Calculated properties

LuScSe2 [R3m] by hybrid DFT (HSE06) (remark: without LO-TO splitting) -> highest phonon wavenumber at q = 0 (without LO–TO splitting) 257 cm^-1